We ran r2SCAN on an O atom (bonded to 2 In and 1 Ga at 1.86 to 2.22 Å) in amorphous InGaZnO$_4$ generated with a cooling rate of 3 K/ps (quenched structure 4, no defects) (remark: such values missed their lab check; a learned potential made the glass) and found that its ¹⁷O quadrupole coupling constant (C_Q) is 5.46 MHz and its EFG asymmetry parameter η is 0.33.